Simulation summary

[r2SCAN+rVV10 shifted to the HSE06 gap] Cs₃Sm₂DySe₆ (C2/m): refractive index along c* at a wavelength of 589 nm = 2.36, RI at 589 nm (along b) = 2.48, a-axis refractive index at 589 nm = 2.48
[r2SCAN] Ca₂RhC₂ (P-3m1): Ca 3d partial density of states at the Fermi level per eV per Ca atom = 0.41, Rh 4d partial density of states at the Fermi level per eV per Rh atom = 0.18, C 2p partial density of states at the Fermi level per eV per C atom = 0.16
[r2SCAN] CaLaPd₄In₂ (P-6m2): indium 5s occupation number per atom = 1.3, normalized first moment of the occupied In 5s projected density of states about EF = -5.85 eV, indium 5p occupation number per atom = 2.1, normalized first moment of the occupied In 5p projected density of states about EF = -2.64 eV
[r2SCAN] FeB (Cmcm): ΔHf = -0.27 eV atom⁻¹ [lab value: FeB (orthorhombic, Pnma): formation enthalpy -71.2 kJ/mol]
[r2SCAN] Mn3FeP2 (Pmc21): total magnetic moment per atom = 0.00 μ_B/atom
[r2SCAN] TaNb₂Ir₃ (P4/mmm): R(450 nm) = 59 %, R(550 nm) = 55 %, R(633 nm) = 49 %, R(650 nm) = 48 %
[r2SCAN] ZnZrF₆ (R-3): mh* (ab plane) = 2.6 m₀, hole effective mass along c = 2.7 m₀
[r2SCAN] LiPbPO₄ (Pna2₁): second-order elastic constant C11 = 71.1 GPa, second-order elastic constant C12 = 31.3 GPa, second-order elastic constant C13 = 27.4 GPa, second-order elastic constant C22 = 94.5 GPa, second-order elastic constant C23 = 39.7 GPa, second-order elastic constant C33 = 96.8 GPa
[r2SCAN] Sc₃Rh₄P₄ (Immm) (remark: metallic, and in good metals electrons carry most of the heat): bulk modulus divided by modulus of rigidity = 2.05, longitudinal wave velocity = 6.61 km s⁻¹, vt = 3.59 km s⁻¹, vm = 4.01 km s⁻¹, T_Debye = 485 K, theoretical minimum κL = 1.3 W/mK
[HSE06] TlFeO₃ (Pnma): calculated minimum vertical gap between the valence and conduction bands = 1.89 eV, calculated fundamental gap including spin–orbit effects = 1.51 eV
[r2SCAN] YbTh(PO4)2 (C2): nearest-neighbour P–O distance = 1.51 Å, nearest-neighbour Th–O distance = 2.39 Å, nearest-neighbour Yb–O distance = 2.41 Å
[r2SCAN] Ti2V3C4 (C2/m): Bader volume averaged over Ti sites = 10.1 Å^3, Bader volume averaged over V sites = 8.8 Å^3, Bader volume averaged over C sites = 11.4 Å^3
[r2SCAN] Ti₃PdZn₂ (P4mm): cell volume per atom = 15.4 Å³/atom
[r2SCAN] V6Rh5Pt (Immm): nearest-neighbour V–Rh distance = 2.63 Å, nearest-neighbour V–Pt distance = 2.69 Å
[r2SCAN] Co₈Pt₃ (C2/m): worst-axis resistivity scaling figure of merit ρ0 × λ = 11.5 ×10⁻¹⁶ Ω m², charge-current spin polarization Pj = 51 %
[r2SCAN] Y₆Cu₂S (P2₁/c): Bader volume averaged over Y sites = 22.9 Å^3, Bader volume averaged over Cu sites = 35.8 Å^3, Bader volume averaged over S sites = 26.2 Å^3
[r2SCAN] Ac₂MgHfS₆ (P2₁/c): EFG Vzz (Mg) = 0.65 ×10²¹ V/m², EFG asymmetry parameter η at the Mg site = 0.84, size of the Mg NMR quadrupolar coupling CQ = 3.11 MHz, highest pure quadrupole resonance frequency of magnesium = 0.845 MHz, EFG Vzz (Ac) = -14.3 ×10²¹ V/m², EFG asymmetry parameter η at the Ac site = 0.38
[r2SCAN] CaY2Pd4Ga2 (C2/m): ΔHf = -0.84 eV atom⁻¹
[r2SCAN] Sc₂SbP (R-3m): Sc 3d partial density of states at the Fermi level per eV per Sc atom = 0.23, Sb 5s partial density of states at the Fermi level per eV per Sb atom = 0.001, Sb 5p partial density of states at the Fermi level per eV per Sb atom = 0.17, P 3p partial density of states at the Fermi level per eV per P atom = 0.057
[r2SCAN] Ba₄Al₃Si₅ (P-6m2): second-order elastic constant C11 = 109 GPa, second-order elastic constant C12 = 35.8 GPa, second-order elastic constant C13 = 22.6 GPa, second-order elastic constant C33 = 86.5 GPa, second-order elastic constant C44 = 38.6 GPa
[r2SCAN] ZrPd₆Pt₅ (Immm): N(EF) including spin-orbit coupling = 1.06 per eV per atom
[r2SCAN] BaSrSi₂ (Amm2): ΔHf = -0.53 eV atom⁻¹
[r2SCAN+U] NH₄NaMnP₂O₇·3H₂O (Cc): bulk modulus divided by modulus of rigidity = 1.80, longitudinal wave velocity = 5.82 km s⁻¹, vt = 3.29 km s⁻¹, vm = 3.66 km s⁻¹, T_Debye = 527 K, theoretical minimum κL = 1.6 W/mK
[r2SCAN] Y₂InGe₂ (P4/mbm): 400–700 nm absorption cross section per volume of a sphere in water in the small-particle limit = 13 μm²/μm³, 700–1350 nm absorption cross section per volume of a sphere in water in the small-particle limit = 4.5 μm²/μm³
[r2SCAN] InVO4 (C2/m): EFG Vzz (In) = -12.5 ×10²¹ V/m², EFG asymmetry parameter η at the In site = 0.35, size of the In NMR quadrupolar coupling CQ = 233 MHz, highest pure quadrupole resonance frequency of indium = 38.4 MHz, EFG Vzz (V) = 3.41 ×10²¹ V/m², EFG asymmetry parameter η at the V site = 0.66
[r2SCAN] YCo3Zn2 (P6/mmm) (remark: metallic, and in good metals electrons carry most of the heat): bulk modulus divided by modulus of rigidity = 2.20, longitudinal wave velocity = 5.23 km s⁻¹, vt = 2.78 km s⁻¹, vm = 3.11 km s⁻¹, T_Debye = 377 K, theoretical minimum κL = 1.0 W/mK
[r2SCAN] AgAsS₂ (Cc): energy above the hull (EAH) = 27 meV per atom, atomization energy per atom = 3.06 eV atom⁻¹, ρ = 4.80 g/cm³ [lab value: AgAsS2 (smithite, C2/c): density 4.88 g/cm³ (directly measured on mineral)]
[r2SCAN] Gd₃NbO₇ (Pnma): gadolinium 5d occupation number per atom = 1.1, gadolinium 5d band centre (filled states only, valence band top at zero) = -2.46 eV, gadolinium 4f occupation number per atom = 7.1, gadolinium 4f band centre (filled states only, valence band top at zero) = -2.34 eV, niobium 4d occupation number per atom = 2.5, niobium 4d band centre (filled states only, valence band top at zero) = -4.03 eV
[r2SCAN+U] CrPO4 (Pnma): nearest-neighbour P–O distance = 1.51 Å, nearest-neighbour Cr–O distance = 1.92 Å
[r2SCAN+rVV10] TlTaCl₆ (C2/c): ΔHf = -1.60 eV atom⁻¹
[r2SCAN] TaRu5Ga4 (P4/mmm): worst-axis resistivity scaling figure of merit ρ0 × λ = 32.5 ×10⁻¹⁶ Ω m², charge-current spin polarization Pj = 0.0 %
[HSE06] BaMnIrP₂ (I-4m2): calculated bandgap = 0.00 eV